| formula | space group | functional | result |
|---|---|---|---|
| orthorhombic sodium manganese(III) oxide | - | r²SCAN+U | rms displacement along one axis at 298 K (Na) 0.091 Å; rms displacement along one axis at 298 K (Mn) 0.068 Å; rms displacement along one axis at 298 K (O) 0.078 Å |
| LaYCu2O2Se2 | P4mm | r2SCAN | rms displacement along one axis at 298 K (La) 0.077 Å; rms displacement along one axis at 298 K (Y) 0.080 Å; rms displacement along one axis at 298 K (Cu) 0.151 Å; rms displacement along one axis at 298 K (O) 0.084 Å; rms displacement along one axis at 298 K (Se) 0.101 Å |
| LuAlO3 | Pnma | r2SCAN | rms displacement along one axis at 298 K (Lu) 0.059 Å; rms displacement along one axis at 298 K (Al) 0.056 Å; rms displacement along one axis at 298 K (O) 0.065 Å |
| tetragonal Pt₅MgAs | P4/mmm, #123 | r2SCAN | rms displacement along one axis at 298 K (Mg) 0.083 Å; rms displacement along one axis at 298 K (Pt) 0.070 Å; rms displacement along one axis at 298 K (As) 0.070 Å |
| monoclinic RuNdBa₂O₆ | C2/m, #12 | r2SCAN | rms displacement along one axis at 298 K (Ba) 0.095 Å; rms displacement along one axis at 298 K (Nd) 0.065 Å; rms displacement along one axis at 298 K (Ru) 0.056 Å; rms displacement along one axis at 298 K (O) 0.108 Å |
| cubic Cr₂AgTe₄ | Fd3̄m, #227 | r²SCAN+rVV10 | rms displacement along one axis at 298 K (Ag) 0.121 Å; rms displacement along one axis at 298 K (Cr) 0.105 Å; rms displacement along one axis at 298 K (Te) 0.106 Å |
| LaNi2P2 | I4/mmm | r2SCAN | rms displacement along one axis at 298 K (La) 0.077 Å; rms displacement along one axis at 298 K (Ni) 0.095 Å; rms displacement along one axis at 298 K (P) 0.088 Å |
| trigonal RbCsTeSe | P3m1, #156 | r²SCAN+rVV10 | rms displacement along one axis at 298 K (Cs) 0.174 Å; rms displacement along one axis at 298 K (Rb) 0.186 Å; rms displacement along one axis at 298 K (Te) 0.177 Å; rms displacement along one axis at 298 K (Se) 0.174 Å |
| thomsenolite (NaCaAlF₆·H₂O) | - | r2SCAN | rms displacement along one axis at 298 K (Na) 0.125 Å; rms displacement along one axis at 298 K (Ca) 0.083 Å; rms displacement along one axis at 298 K (Al) 0.077 Å; rms displacement along one axis at 298 K (O) 0.104 Å; rms displacement along one axis at 298 K (H) 0.176 Å; rms displacement along one axis at 298 K (F) 0.107 Å |
| monoclinic Li₂NaCs₂I₅ | C2/m, #12 | r²SCAN+rVV10 | rms displacement along one axis at 298 K (Cs) 0.181 Å; rms displacement along one axis at 298 K (Na) 0.192 Å; rms displacement along one axis at 298 K (Li) 0.186 Å; rms displacement along one axis at 298 K (I) 0.174 Å |
| SrVTeO6 | P-31c | r2SCAN | rms displacement along one axis at 298 K (Sr) 0.093 Å; rms displacement along one axis at 298 K (V) 0.080 Å; rms displacement along one axis at 298 K (Te) 0.074 Å; rms displacement along one axis at 298 K (O) 0.094 Å |
| CsAuF4 | Immm | r2SCAN | rms displacement along one axis at 298 K (Cs) 0.154 Å; rms displacement along one axis at 298 K (Au) 0.135 Å; rms displacement along one axis at 298 K (F) 0.192 Å |